First-principles data

Within GGA-PBEsol, RhPdNi2Ga2 [P4mm] is found to have an average volume per atom of 13 Å³ per atom.
HfTiZr2O2 [No. 8] was studied in MACE-MPA-0 (machine-learned potential), where its average volume per atom equals 15 Å³ per atom.
Within DFT-LDA, Xe [No. 229] is found to have an average volume per atom of 50 Å³ per atom.
Within optB88-vdW, IrAlCl6 [No. 12] (remark: doubtful) is found to have a mh* (harmonic average over directions) of 2.758 m0.